DFT results

| compound | symmetry | system | experiment | functional | result |
|---|---|---|---|---|---|
| Sr2ZnAs2 | P3m1 | - | - | PET-OMat-S (machine-learned potential) | bulk modulus K 31 GPa |
| Sr4As2HBr | R-3m | - | - | MS1 | formation energy -1.30 eV/atom |
| LaCaCu2Ga2 | P-3m1 | - | - | r²SCAN+D3(BJ)+SOC | cell volume per atom 21.0 Å³/atom |
| LiLa2TaO6 | P21/c | - | - | DFT-r2SCAN | lowest q = 0 optical phonon frequency ν_opt (minus sign if imaginary) 64.30 cm⁻¹; average electronic part of the relative permittivity 4.415; polarization-averaged long-wavelength refractive index 2.101 |
| Ba2Cd3AuGe4 | C222 | - | - | DFT-PBEsol | lowest q = 0 optical phonon frequency ν_opt (minus sign if imaginary) 21.27 cm⁻¹ |
| Zn5In2S8 | I-4m2 | - | - | PET-OMat-S (machine-learned potential) | elastic stiffness constant C44 36.17 GPa; isotropic Poisson ratio (VRH) 0.283; polycrystalline longitudinal sound velocity 4.615 km s⁻¹; transverse sound velocity v_t of the polycrystalline aggregate 2.538 km s⁻¹; Debye temperature from elastic wave velocities 299.3 K |
| FrCsAgScCl6 | F-43m | - | - | DFT-r2SCAN | low-frequency dielectric constant 8.6 |
| beta-diniobium carbide | P-31m | - | Nb2C (α, orthorhombic): formation enthalpy = -191.5 kJ/mol | DFT-r2SCAN | formation energy -0.61 eV/atom |
| CuGa3As2Te2 | P-4m2 | - | - | DFT-PBEsol | G_H 30.96 GPa; Hill-averaged Young's modulus 79.39 GPa; elastic stiffness constant C11 103.8 GPa; elastic stiffness constant C12 32.22 GPa; elastic stiffness constant C13 46.06 GPa; elastic stiffness constant C33 89.60 GPa |
| SrLaPSe | R3m | +1.6% biaxial strain in the (0001) plane | - | DFT (LDA) | computed direct band gap 1.200 eV |
| NiCu2 | I4/mmm | -2.4% uniaxial strain along [110], other dimensions held | - | MEAM (force field) | lowest q = 0 optical phonon frequency ν_opt (minus sign if imaginary) 139.2 cm⁻¹ |
| CaCu5 | F-43m | - | - | DFT-r2SCAN | room-temperature resistivity 16.8 uOhm cm |